DFT results

r²SCAN+rVV10 run on clean AlN(0001)-2×2 with Al adatoms, reaction NH3(g) → NH2* + H* (dissociative adsorption; NH2 goes to the Al rest atom and H to the Al adatom) at an adatom and the nearest rest atom (bare Al and bare Al), 1.00 nm² cell finished: d_N–Al (newly formed bond, final state) = 1.81 angstrom, d_H–Al (newly formed bond, final state) = 1.76 angstrom